| crystal | case | method | remark | ν̃_harm [cm^-1] | harmonic band position after H → D exchange [cm^-1] |
|---|---|---|---|---|---|
| α-cristobalite SiO2(101) with 4.9 single silanols per nm² | band of the Si-O stretch of O bonded to Ru and Si (one mode per cell) at the reacting site after the step O-Ru(C5H5)* + H2O → O-Ru(OH)* + CpH (earlier: RuCp2 binds at O-H and loses Cp as CpH), 1.6 nm² cell | r²SCAN+rVV10 | such values missed their lab check in r2SCAN+rVV10; the product may have lower forms | 985 | 979 |